Computed values

Within r2SCAN, Ba3Ru2P4 in Fdd2 is found to have a density of 5.12 g/cm³, a decomposition energy ΔE_d (compound minus competing phases) of 292 meV/atom, a cohesive energy E_c of 4.44 eV per atom and a D(E_F) of 0.38 per eV per atom.

ScSbSe2 in P21/m was studied in r2SCAN+rVV10, where its density equals 4.83 g/cm³, its decomposition energy ΔE_d (compound minus competing phases) equals 58 meV/atom and its cohesive energy E_c equals 4.34 eV per atom.

Within r2SCAN, TaW2N5 in Pc is found to have a density of 10.61 g/cm³, a decomposition energy ΔE_d (compound minus competing phases) of 109 meV/atom, a cohesive energy E_c of 6.65 eV per atom and a D(E_F) of 0.12 per eV per atom.

Within r2SCAN+rVV10, BeAl2Ge2As4 in P1 is found to have a density of 4.39 g/cm³, a decomposition energy ΔE_d (compound minus competing phases) of 15 meV/atom and a cohesive energy E_c of 3.89 eV per atom.

Within r2SCAN+U, SrGe2VO6 in C2 is found to have a density of 4.75 g/cm³ and a decomposition energy ΔE_d (compound minus competing phases) of 227 meV/atom.

Within r2SCAN+U, LuFeO3 in R3c is found to have a density of 8.01 g/cm³ and a decomposition energy ΔE_d (compound minus competing phases) of 38 meV/atom. Experimentally, LuFeO3 (Pnma) has a density of 8.46 g/cm³ (single crystal, X-ray density, X-ray diffraction).

Ta2Se5 in P21/m (no spin) was studied in r2SCAN+rVV10, where its density equals 7.83 g/cm³ and its D(E_F) equals 0.33 per eV per atom.

Cu4O in Cmme was studied in r2SCAN, where its density equals 7.38 g/cm³, its decomposition energy ΔE_d (compound minus competing phases) equals 47 meV/atom, its cohesive energy E_c equals 3.95 eV per atom and its D(E_F) equals 0.13 per eV per atom.

Within r2SCAN, Cs4PtAu2 in Pnma is found to have a density of 6.26 g/cm³, a decomposition energy ΔE_d (compound minus competing phases) of 42 meV/atom, a cohesive energy E_c of 2.41 eV per atom and a D(E_F) of 0.65 per eV per atom.

HfTa2O7 in Ima2 was studied in r2SCAN+rVV10, where its density equals 8.94 g/cm³, its decomposition energy ΔE_d (compound minus competing phases) equals 41 meV/atom and its cohesive energy E_c equals 7.64 eV per atom.

molybdenum(III) oxide in Pbcn was studied in r2SCAN, where its density equals 7.69 g/cm³, its decomposition energy ΔE_d (compound minus competing phases) equals 115 meV/atom and its cohesive energy E_c equals 5.74 eV per atom.

Within r2SCAN, Sn5C in Pm is found to have a density of 5.18 g/cm³, a decomposition energy ΔE_d (compound minus competing phases) of 72 meV/atom, a cohesive energy E_c of 3.91 eV per atom and a D(E_F) of 0.06 per eV per atom.

YMnTe3 in C2/m was studied in r2SCAN+rVV10, where its density equals 6.19 g/cm³, its decomposition energy ΔE_d (compound minus competing phases) equals 38 meV/atom, its cohesive energy E_c equals 4.10 eV per atom and its D(E_F) equals 0.26 per eV per atom.

Within r2SCAN, CuHg2Si2F13 in P-1 (without spin polarization) is found to have a density of 4.80 g/cm³, a cohesive energy E_c of 3.90 eV per atom and a D(E_F) of 0.315 per eV per atom.

FeGaGe2 in R-3m was studied in r2SCAN, where its density equals 5.99 g/cm³, its decomposition energy ΔE_d (compound minus competing phases) equals 83 meV/atom, its cohesive energy E_c equals 3.79 eV per atom and its D(E_F) equals 0.22 per eV per atom.

RbKAgO(NO3) in P2 was studied in r2SCAN, where its density equals 3.44 g/cm³, its decomposition energy ΔE_d (compound minus competing phases) equals 65 meV/atom and its cohesive energy E_c equals 3.49 eV per atom.

Na3CdOF3 in P4/mmm was studied in r2SCAN, where its density equals 4.28 g/cm³, its decomposition energy ΔE_d (compound minus competing phases) equals 39 meV/atom and its cohesive energy E_c equals 3.71 eV per atom.

SrTeF6 in P-1 was studied in r2SCAN, where its density equals 4.26 g/cm³, its decomposition energy ΔE_d (compound minus competing phases) equals 5 meV/atom and its cohesive energy E_c equals 4.17 eV per atom.

Cr12O17 in C2 was studied in r2SCAN+U, where its density equals 5.13 g/cm³ and its decomposition energy ΔE_d (compound minus competing phases) equals 60 meV/atom.

cobalt chloride in I-42d was studied in r2SCAN+U+rVV10, where its density equals 2.97 g/cm³. As measured, CoCl2 (hexagonal, R-3m) has a density of 3.36 g/cm³ (298 K).

Within r2SCAN+U, Co8(AsPO7)(P2O7)3 in P1 is found to have a density of 4.16 g/cm³ and a decomposition energy ΔE_d (compound minus competing phases) of 7 meV/atom.

Within r2SCAN, ReFeNi2 in C2/m is found to have a density of 12.31 g/cm³, a decomposition energy ΔE_d (compound minus competing phases) of 75 meV/atom, a cohesive energy E_c of 5.42 eV per atom and a D(E_F) of 0.60 per eV per atom.

Within r2SCAN, Ta2Mn3Fe in P4/mmm is found to have a density of 11.59 g/cm³, a cohesive energy E_c of 5.01 eV per atom and a D(E_F) of 0.69 per eV per atom.

Within r2SCAN+rVV10, YSiF7 in Pmmn is found to have a density of 4.18 g/cm³, a decomposition energy ΔE_d (compound minus competing phases) of 124 meV/atom and a cohesive energy E_c of 5.53 eV per atom.